Pb9TiO11 (P4) by r2SCAN and r2SCAN+rVV10 -> static dielectric constant ε0 21.9
Li2AlO(BO3) (P2_1/c) by r2SCAN meta-GGA -> static dielectric constant ε0 5.5